Simulation summary

Task: estimate the r2SCAN+rVV10 result for RuTa2O7 (space group Pnna).
Answer: theoretical density 8.31 g/cm^3, energy above the convex hull of competing phases 87 meV per atom and cohesive energy of the solid 6.81 eV/atom

Task: estimate the DFT-r2SCAN result for ScGa3O3 (space group C2/m).
Answer: formation enthalpy -2.0 eV/atom